Computed values

fluorinated α-phase Al2O3(0001) with 10.2 F per square nanometre, ligand transfer F* + SiHCl(CH3)2 → H* + SiFCl(CH3)2, which hands H to a top Al atom (originally bonded to 2 O and 2 F), 1.37 nm² cell | r2SCAN+rVV10 (remark: the starting site has a lower form) | new H–Al bond length in the product 1.55 Å
α-quartz SiO2, magnesium substituting for silicon adjacent to sulfur substituting for oxygen, in its lowest form at each charge | r2SCAN (remark: the supercell may bias an open shell's anisotropy; not checked against measurements) | rate of change of the formation energy with equibiaxial tensile strain in (001), charge -1, Fermi level at the top of the valence band -139 meV/% | strain derivative of the defect formation energy for uniaxial stress along [100] (tensile strain positive), charge state -1, EF at the VBM, minimum over defect orientations -100 meV/% | strain coefficient of the formation energy (tension positive) for uniaxial loading along [100] with free lateral relaxation, most positive over orientations, charge -1, Fermi level at EV 11 meV/%
AlN, hafnium substituting for aluminum adjacent to titanium substituting for aluminum, charge 0, spin 1, about C1 symmetry, nucleus: Al with 4 N at 1.82 to 1.90 Å, 3.23 Å from the atom with the most spin | DD-PBE0 on HSE06 geometries | aluminum-27 nuclear quadrupole coupling eQV_zz/h 3.06 MHz | ∫(ρ↑ − ρ↓) dV over the atom's Voronoi cell 0.013 electrons
a-ZrO2, reaction Zr-O + HBr → Zr-Br + H-O of one molecule with one Zr-O bond, at one 1.94 Å bond picked for a low transition state, with the attacked Zr bonded to 6 O, and the leaving O to 2 Zr at an angle of 150° to the bond, before the molecule comes | r2SCAN+rVV10 (remark: a learned potential made the glass) | atoms-in-molecules (AIM) charge on the Zr undergoing attack 2.65 e | Bader charge q(O) of the leaving atom -1.24 e
heavily doped Si (Fd-3m) with Ti substituting for 1.56% of the host atoms (7.7×10²⁰ cm⁻³), periodic array of neutral dopants, at the undoped r2SCAN lattice, no spin-orbit coupling | r2SCAN (remark: the same calculation in HSE06 missed its lab check) | calculated doping-induced change in the separation of the host-like conduction and valence band edges -0.017 eV
a single Re adatom on Au(100) | r2SCAN+rVV10 (remark: the adatom is metastable, as it's lower once it enters or rearranges the surface) | closest Au separation at the energetically most favourable adsorption site 2.60 Å | perpendicular height over the clean surface's highest atom, in the most favorable site 1.23 Å | net Bader charge at the lowest-energy adsorption site 0.60 e | adatom local spin magnetic moment, magnitude, by Hirshfeld analysis at the energetically most favourable site 3.29 μ_B
gas-phase formation of GaF3 and C2H6 from Ga(C2H5)F2 and HF by protonolysis | ωB97X-D3(BJ) | entropy of activation at 298 K and 1 bar (singlet pathway, from separated reactants) -142.3 J/(mol K) | zero-point energy correction to the activation enthalpy from separated reactants (singlet pathway) -1.9 kJ/mol
short-circuited TiN(111)/Al0.67Sc0.33N(0001)/TiN(111) capacitor with a wurtzite film and Ti-terminated electrodes, 8 cation planes thick, ordered alloy with zigzag chains of the rarer cation, rock-salt TiN strained to fit the film, abrupt single-domain model, polarized from bottom to top, with one N vacancy in the layer of cation plane 3 from the bottom, one per 55 Å², neutral cell, planes counted from the interface that the polarization points away from | r2SCAN+rVV10 (remark: not checked against measurements; the electrode is strained by up to 5.6%) | average atoms-in-molecules (AIM) charge per cation in cation layer 1 2.13 e | average atoms-in-molecules (AIM) charge per cation in cation layer 2 2.21 e | average atoms-in-molecules (AIM) charge per cation in cation layer 3 1.99 e | average atoms-in-molecules (AIM) charge per cation in cation layer 4 2.22 e | average atoms-in-molecules (AIM) charge per cation in cation layer 5 2.22 e | average atoms-in-molecules (AIM) charge per cation in cation layer 6 2.22 e